Calculated properties

MnTi₂Ba₃O₉ (#164), neutral V_Ba (site 1 of 2), 45-atom supercell
functional: DFT-PBEsol
highest spin moment of any atom: 2.131 Bohr magnetons

TaMo₂VS₈ (#25), neutral v_Mo (site 2 of 2), 24-atom supercell
functional: DFT-PBEsol
remark: doubtful: the cell, or its vacuum, may be too small for this result
average DOS within approximately ±0.4 eV of the Fermi level: 0.398 states/eV per atom

Ni₅O₈ (#166)
functional: DFT-r2SCAN
average DOS within approximately ±0.4 eV of the Fermi level: 0.399 states/eV per atom
degree of spin polarisation around E_F: 9.91 %
highest spin moment of any atom: 1.672 Bohr magnetons

CdSiN₂ (#122), (110) surface plane, thickness t = 16.9 Å
functional: DFT-HSE06
calculated smallest direct gap: 2.821 eV

natisite-type TiNa₂GeO₅, Sb_Ge, substituted fraction x = 1/4
functional: optB86b-vdW
remark: doubtful: it includes the strain energy of another functional's geometry
substitution energy E_sub: 2.46 eV

Sn₄IrPd₃La₂ (#115)
functional: DFT-r2SCAN
average DOS within approximately ±0.4 eV of the Fermi level: 0.552 states/eV per atom

HgCdBeTe₃ (#8)
functional: r²SCAN-L
remark: doubtful: it includes the strain energy of another functional's geometry
enthalpy of formation: -0.33 eV/atom

GaAuS₂ (#166), Br_S, x_Br = 7.14%
functional: DFT-HSE06
calculated widest DOS gap near the Fermi level E_F: 1.566 eV
calculated ε(lowest unoccupied) − ε(highest occupied): 0.000 eV